the gas-phase protolysis SiH3N(CH3)2 + H2O2 → SiH2(N(CH3)2)(OOH) + H2 / r2SCAN-D4//ωB97X-D3(BJ) (remark: the same calculation in ωB97M-V missed its lab check on activation energies) / ΔH‡ (298 K, singlet path, vs. separated reactants) 105.2 kJ/mol
gas-phase reaction of RhH(CO)₃ with Cl₂ giving the oxidative-addition product RhHCl₂(CO)₃ / ωB97M-V//ωB97X-D3(BJ) (remark: this method missed its lab check on activation energies; spin-contaminated) / ΔH‡ (298 K, singlet path, vs. separated reactants) 85.9 kJ/mol
gas-phase formation of SnF₄ and HCl from SnClF₃ and HF by protonolysis / ωB97M-V//ωB97X-D3(BJ) (remark: this method missed its lab check on activation energies) / ΔH‡ (298 K, singlet path, vs. separated reactants) 47.4 kJ/mol
gas-phase protolysis SiH(N(CH3)2)3 + CH3OH → Si(N(CH3)2)3(OCH3) + H2 / PBE0-D3(BJ)//ωB97X-D3(BJ) (remark: the same calculation in ωB97M-V missed its lab check on activation energies) / ΔH‡ (298 K, singlet path, vs. separated reactants) 118.3 kJ/mol
gas-phase reaction of MoCl₄ with H₂S giving the oxidative-addition product MoH(SH)Cl₄ / ωB97M-V//ωB97X-D3(BJ) (remark: this method missed its lab check on activation energies; the saddle lies below the product) / ΔH‡ (298 K, singlet path, vs. separated reactants) 131.5 kJ/mol
gas-phase formation of Zn(NH₂)₂ and C₂H₆ from Zn(C₂H₅)(NH₂) and NH₃ by protonolysis / PW6B95-D3(BJ)//ωB97X-D3(BJ) (remark: the same calculation in ωB97M-V missed its lab check on activation energies) / ΔH‡ (298 K, singlet path, vs. separated reactants) 107.1 kJ/mol
gas-phase reaction of RhCl(CO) with H₂S giving the oxidative-addition product RhH(SH)Cl(CO) / ωB97M-V//ωB97X-D3(BJ) (remark: this method missed its lab check on activation energies) / enthalpic barrier at 298 K from infinitely separated reactants along the triplet reaction path 38.3 kJ/mol
gas-phase protolysis V(N(CH₃)₂)4 + N₂H₄ → V(N(CH₃)₂)3(NH₂NH) + HN(CH₃)₂ / r2SCAN-D4//ωB97X-D3(BJ) (remark: the same calculation in ωB97M-V missed its lab check on activation energies; part of the path wasn't followed, so the barrier may be higher) / 298 K activation enthalpy for the doublet channel measured from the separated-reactant asymptote 49.0 kJ/mol
gas-phase abstraction MoH2Cp2 + F → MoHCp2 + HF / ωB97M-V//ωB97X-D3(BJ) (remark: this method missed its lab check on activation energies) / 298 K activation enthalpy for the doublet channel measured from the separated-reactant asymptote -193.4 kJ/mol
vapor-phase protolysis CpRh(CH2=CH2)2 + CH₃SH → Rh(C₂H₄)₂(CH₃S) + CpH / ωB97M-V//ωB97X-D3(BJ) (remark: this method missed its lab check on activation energies; the saddle lies below the separated products; part of the path wasn't followed, so the barrier may be higher) / ΔH‡ (298 K, singlet path, vs. separated reactants) 109.6 kJ/mol
gas-phase abstraction Cu(P(CH3)3)(acac) + CH3 → Cu(P(CH2)(CH3)2)(acac) + CH4, acac: acetylacetonate / PBE0-D3(BJ)//ωB97X-D3(BJ) (remark: the same calculation in ωB97M-V missed its lab check on activation energies) / 298 K activation enthalpy for the doublet channel measured from the separated-reactant asymptote 30.0 kJ/mol
gas-phase formation of BBrCl₂ and HCl from BCl₃ and HBr by protonolysis / r2SCAN-D4//ωB97X-D3(BJ) (remark: the same calculation in ωB97M-V missed its lab check on activation energies) / ΔH‡ (298 K, singlet path, vs. separated reactants) 76.1 kJ/mol
gas-phase addition reaction Rh[MeC(NMe)2](CO)₂ + HBr → RhH[MeC(NMe)2]Br(CO)₂, Me-amd: N,N'-dimethylacetamidinate / r2SCAN-D4//ωB97X-D3(BJ) (remark: the same calculation in ωB97M-V missed its lab check on activation energies) / ΔH‡ (298 K, singlet path, vs. separated reactants) 10.0 kJ/mol
the gas-phase abstraction Pt(acac)2 + Cl → Pt(CH3C(O)CHC(CH2)O)(acac) + HCl, acac: acetylacetonate / ωB97M-V//ωB97X-D3(BJ) (remark: this method missed its lab check on activation energies) / 298 K activation enthalpy for the doublet channel measured from the separated-reactant asymptote -8.9 kJ/mol
gas-phase formation of MoCl₂I₃ and HCl from MoCl₃I₂ and HI by protonolysis / PBE0-D3(BJ)//ωB97X-D3(BJ) (remark: the same calculation in ωB97M-V missed its lab check on activation energies) / 298 K activation enthalpy for the doublet channel measured from the separated-reactant asymptote 9.6 kJ/mol
protolysis reaction PtF₆(g) + HN(CH₃)₂(g) → Pt(N(CH₃)₂)F₅(g) + HF(g) / PBE0-D3(BJ)//ωB97X-D3(BJ) (remark: the same calculation in ωB97M-V missed its lab check on activation energies; strong spin-orbit coupling is left out) / enthalpic barrier at 298 K from infinitely separated reactants along the triplet reaction path -109.1 kJ/mol
gas-phase formation of Ge(OH)₄ and HCl from GeCl(OH)₃ and H₂O by protonolysis / ωB97M-V//ωB97X-D3(BJ) (remark: this method missed its lab check on activation energies) / ΔH‡ (298 K, singlet path, vs. separated reactants) 39.4 kJ/mol
gas-phase formation of SiHBrI₂ and H₂ from SiH₂I₂ and HBr by protonolysis / PBE0-D3(BJ)//ωB97X-D3(BJ) (remark: the same calculation in ωB97M-V missed its lab check on activation energies) / ΔH‡ (298 K, singlet path, vs. separated reactants) 131.7 kJ/mol
the gas-phase addition W((CH3)3CN)2(N(CH3)2)2 + HCl → W((CH3)3CNH)((CH3)3CN)(N(CH3)2)2Cl / PW6B95-D3(BJ)//ωB97X-D3(BJ) (remark: not checked against measurements) / ΔH‡ (298 K, singlet path, vs. separated reactants) -34.1 kJ/mol